{"formula": "hydroxylated m-HfO2(001) at a bridging OH coverage of 7.6 nm⁻²", "case": "Si atom (in Cl5Si2; bonded to 2 Cl and Si, and to 3 O of the surface) of the adsorbed product of the step O-H* + Si2Cl6 → O-Si(SiCl3)Cl2* + HCl (SiCl3 = trichlorosilyl), coverage 0.95 per nm²", "xc": "HSE06 ΔSCF on r2SCAN+rVV10 geometries", "remark": "its lab check passed, but had no case like this; the product may have lower forms", "Si 2p3/2 core ionization energy (relative to the vacuum level of the surface with no adsorbate, calibrated using one experimental peak) [eV]": 107.34}
{"formula": "bare β-Si3N4(0001)", "case": "surface Si atom (bonded to 3 N, and to N of the adsorbate; 0.2 Å below the adsorbate-free surface's top heavy atom) beside intact adsorbed SiMe3(NHSiMe3), coverage 0.67 per nm²", "xc": "HSE06 ΔSCF on r2SCAN+rVV10 geometries", "remark": "its lab check passed, but had no case like this; the surface is metastable, as it has a lower form; at best metastable, as a reacted form is lower", "Si 2p3/2 core ionization energy (relative to the vacuum level of the surface with no adsorbate, calibrated using one experimental peak) [eV]": 107.05, "Si 2p3/2 relative binding energy (substrate line set to zero) [eV]": 0.24}
{"formula": "Si0.5Ge0.5(100)-(2×1) slab whose dimer atoms each carry one Cl", "case": "Si atom (in H8NSi3; bonded to 3 H and N; one of 2 alike) of reacted trisilylamine (split into ClH8NSi3 (with Cl from the slab, with no bond to the surface) and H (on Ge)), coverage 0.82 per nm²", "xc": "r2SCAN ΔSCF on r2SCAN+rVV10 geometries", "remark": "its lab check passed, but had no case like this; one random arrangement of the alloy; other products may be lower", "Si 2p3/2 core ionization energy (relative to the vacuum level of the surface with no adsorbate, calibrated using one experimental peak) [eV]": 106.28, "Si 2p3/2 relative binding energy (substrate line set to zero) [eV]": 0.97, "Si 2p3/2 initial-state shift vs. the substrate line [eV]": -1.22, "Si 2p3/2 XPS shift due to final-state effects, measured from the substrate's own peak [eV]": 2.19}
{"formula": "a-SiO2 with 2.1 OSiMe3/nm² and 2.1 OH/nm²", "case": "surface Si atom (bonded to O and 2 C, and to O of the adsorbate; 1.3 Å below the adsorbate-free surface's top heavy atom) beside reacted O2 (turned into CH3O2 (with CH3 from the slab, on Si)), coverage 0.69 per nm²", "xc": "PBEsol ΔSCF on r2SCAN+rVV10 geometries", "remark": "its lab check passed, but had no case like this; one small patch, and a learned potential made the glass; the surface is metastable, as it has a lower form; other products may be lower", "Si 2p3/2 core ionization energy (relative to the vacuum level of the surface with no adsorbate, calibrated using one experimental peak) [eV]": 106.28, "Si 2p3/2 relative binding energy (substrate line set to zero) [eV]": -1.84}
{"formula": "Si(100)-(2×1), with one H on each dimer atom", "case": "surface Si atom (bonded to 3 Si, and to Sb of the adsorbate; level with the adsorbate-free surface's top heavy atom) beside the adsorbed product of the step Si-H* + SbCl3 → Si-SbCl2* + HCl, coverage 0.85 per nm²", "xc": "HSE06 ΔSCF on r2SCAN+rVV10 geometries", "remark": "its lab check passed, but had no case like this; the product may have lower forms; less sure, as electrons probably drifted into a level that the hole pulls down", "Si 2p3/2 core ionization energy (relative to the vacuum level of the surface with no adsorbate, calibrated using one experimental peak) [eV]": 104.18, "Si 2p3/2 relative binding energy (substrate line set to zero) [eV]": 0.27}